First-principles data

Task: estimate the r2SCAN meta-GGA result for Ca2Ir3CuGe4 (P-4m2).
Answer: spectral extent of optical hyperbolicity 0.00 eV and avg. Im ε_inter for λ from 800 to 2500 nm 46

Task: estimate the r²SCAN+rVV10 result for BiLa2Te (R-3m).
Answer: ⟨q_Bader⟩(La) 1.53 e, ⟨q_Bader⟩(Bi) -1.63 e and ⟨q_Bader⟩(Te) -1.43 e

Task: estimate the r2SCAN meta-GGA result for Pt6La2BSb (Cm).
Answer: magnitude of the Sb quadrupole coupling constant 49.1 MHz and highest ν_NQR(Sb) 14.6 MHz

Task: estimate the r2SCAN meta-GGA result for Sc4IrGa3 (P4/mmm).
Answer: average volume of scandium atoms by Bader partitioning 11.4 Å3, average volume of iridium atoms by Bader partitioning 26.1 Å3 and average volume of gallium atoms by Bader partitioning 24.4 Å3

Task: estimate the r2SCAN meta-GGA result for Pt2Y2Ge (C2/c).
Answer: Y 4d PDOS at EF (states/eV/Y atom) 0.75, Pt 5d PDOS at EF (states/eV/Pt atom) 0.16, Ge 4s PDOS at EF (states/eV/Ge atom) 0.042 and Ge 4p PDOS at EF (states/eV/Ge atom) 0.31

Task: estimate the r2SCAN meta-GGA result for Ru2PdZn9 (P4/mmm).
Answer: ε″ (interband, 0.5 eV) 78, ε″ (interband, 0.75 eV) 48, ε″ (interband, 1 eV) 32, ε″ (interband, 1.25 eV) 23, ε″ (interband, 1.5 eV) 18 and ε″ (interband, 2 eV) 14

Task: estimate the r²SCAN shifted to the HSE06 gap result for AlEuF5 (Immm).
Answer: long-wavelength refractive index 1.43, ε_inf 2.05, n at 589 nm 1.44, Δn(λ → ∞) 0.027, optical birefringence at 589 nm 0.034 and V-number 40

Q: What does r2SCAN meta-GGA give for Ga4InAg15 (P4/mmm)?
A: The real part of the dielectric function at 633 nm is -22 and the imaginary part of the dielectric function at 633 nm is 5.8.

Q: What does r²SCAN+rVV10 shifted to the HSE06 gap give for InK2CsP2 (Ibam)?
A: The calculated excess of the optical onset over the energy gap is 0.13 eV, the photon energy at which the direct absorption coefficient reaches 10 μm⁻¹ is 2.33 eV, the α at 589 nm (direct transitions only) is 7.2 per μm and the ideal solar cell efficiency for a 0.5 μm thick absorber with direct absorption only is 28.3 %.

Task: estimate the r²SCAN+U result for PuTl2NaCl6 (P2_1/c).
Answer: Tl 6s electron count per atom (filled states) 1.9, DOS-weighted average of E − E_VBM over occupied Tl 6s states -3.83 eV, Tl 6p electron count per atom (filled states) 0.6, Pu 6d electron count per atom (filled states) 1.8, Pu 5f electron count per atom (filled states) 5.2 and DOS-weighted average of E − E_VBM over occupied Pu 5f states -0.55 eV

Task: estimate the r²SCAN+rVV10 result for Y4GeBiTe2 (P2/m).
Answer: centroid of the occupied Te 5p PDOS (EF = 0) -4.12 eV

Task: estimate the r2SCAN meta-GGA result for Ir6MoTa (P-6m2).
Answer: magnitude of the Mo quadrupole coupling constant 1.28 MHz and highest ν_NQR(Mo) 0.384 MHz

Q: What does r²SCAN+rVV10 give for Ba2BeZrS5 (Cmc21)?
A: The magnitude of the Zr quadrupole coupling constant is 39.7 MHz and the highest ν_NQR(Zr) is 11.7 MHz.

Q: What does r²SCAN+rVV10 give for La3SbS5Cl2 (Cc)?
A: The ⟨q_Bader⟩(La) is 1.98 e, the ⟨q_Bader⟩(Sb) is 1.17 e, the ⟨q_Bader⟩(S) is -1.12 e and the ⟨q_Bader⟩(Cl) is -0.76 e.

Q: What does r²SCAN+rVV10 give for C4H4N8 (P2_1/c)?
A: The ΔE_hull is 511 meV atom⁻¹, the cohesive energy Ec is 4.55 eV/atom and the calculated density is 1.71 g/cc.

Task: estimate the r2SCAN meta-GGA result for InRhSc (Cmcm).
Answer: reflectance at 450 nm 47 %, reflectance at 550 nm 49 %, reflectance at 633 nm 54 % and reflectance at 650 nm 55 %

Q: What does r2SCAN meta-GGA give for In4Ru2YCa (Amm2)?
A: The Ca 3d PDOS at EF (states/eV/Ca atom) is 0.15, the Y 4d PDOS at EF (states/eV/Y atom) is 0.38, the Ru 4d PDOS at EF (states/eV/Ru atom) is 0.67, the In 5s PDOS at EF (states/eV/In atom) is 0.040 and the In 5p PDOS at EF (states/eV/In atom) is 0.28.

Q: What does r2SCAN meta-GGA give for CuPd3Ba2 (R-3m)?
A: The ρ × λ (worst axis) is 21.4 ×10⁻¹⁶ Ω m².

Task: estimate the r2SCAN meta-GGA result for CuScGe (P-62m) (remark: metallic, and in good metals electrons carry most of the heat).
Answer: electronic thermal conductivity LσT at 300 K (Wiedemann–Franz) 19 W/m-K, K/μ 1.51, longitudinal speed of sound 5.87 km s⁻¹, speed of sound (transverse waves) 3.48 km s⁻¹, average elastic wave velocity vm 3.85 km s⁻¹, TD 454 K and minimum lattice contribution to the thermal conductivity 1.1 W/m-K

Task: estimate the r2SCAN meta-GGA result for Zn9Au4La (I4/mcm).
Answer: ρ × λ (worst axis) 17.8 ×10⁻¹⁶ Ω m²

Task: estimate the r2SCAN meta-GGA result for VGe2 (I4/mmm).
Answer: average volume of vanadium atoms by Bader partitioning 10.6 Å3 and average volume of germanium atoms by Bader partitioning 16.4 Å3

Q: What does r²SCAN+U+rVV10 give for VInRbCl6 (P-31c)?
A: The paramagnetic Curie temperature θp is -20 K.

Q: What does r²SCAN+U give for Mn11Cu7O24 (C2/m)?
A: The total magnetic moment per atom is 0.9 μB per atom.

Q: What does r2SCAN meta-GGA give for AgHgPS3 (Cc)?
A: The ΔE_hull is 52 meV atom⁻¹, the cohesive energy Ec is 2.80 eV/atom, the calculated density is 5.45 g/cc and the SOC-corrected formation energy is -0.205 eV/atom.

Q: What does r2SCAN meta-GGA give for In2Mg3La (Immm)?
A: The electric field gradient (EFG) Vzz at lanthanum nuclei is 11.1 ×10²¹ V/m², the ηQ(La) is 0.03, the magnitude of the La quadrupole coupling constant is 55.4 MHz and the highest ν_NQR(La) is 11.9 MHz.

Task: estimate the r2SCAN meta-GGA result for tungsten bronze Nb5Ba2NaO15 (P4bm).
Answer: average electron effective mass 1.40 m_0

Q: What does HSE06 hybrid DFT give for CsKHfS3 (C2/c)?
A: The calculated minimum direct band gap is 3.35 eV, the calculated band gap with SOC is 3.20 eV and the calculated minimum direct band gap with spin-orbit coupling is 3.34 eV.

Task: estimate the HSE06 hybrid DFT result for NiCe3Si3 (Imm2).
Answer: calculated bandgap energy 0.0 eV

Q: What does r2SCAN meta-GGA give for PtPdLa (Cmcm)?
A: The La 5d PDOS at EF (states/eV/La atom) is 0.41, the La 4f PDOS at EF (states/eV/La atom) is 0.041, the Pd 4d PDOS at EF (states/eV/Pd atom) is 0.070 and the Pt 5d PDOS at EF (states/eV/Pt atom) is 0.12.

Q: What does r2SCAN meta-GGA give for PuPO (Cmcm)?
A: The formation energy from the elements is -2.3 eV/atom.

Task: estimate the r2SCAN meta-GGA result for IrMn2Sc3Ge3 (Amm2).
Answer: DOS at EF with SOC 0.44 per eV per atom

Task: estimate the r2SCAN meta-GGA result for NbZn3Ga3 (R-3m).
Answer: Nb 4d electron count per atom (filled states) 5.0, centroid of the occupied Nb 4d PDOS (EF = 0) -2.58 eV, Zn 3d electron count per atom (filled states) 10, centroid of the occupied Zn 3d PDOS (EF = 0) -7.80 eV, Ga 4s electron count per atom (filled states) 1.1 and centroid of the occupied Ga 4s PDOS (EF = 0) -7.12 eV